Simulation summary

PET-OMat-S (machine-learned potential) run on FeAsTe (P21/c), -3% uniaxial strain along [010] (remark: without LO-TO splitting) finished: top optical phonon = 323 cm⁻¹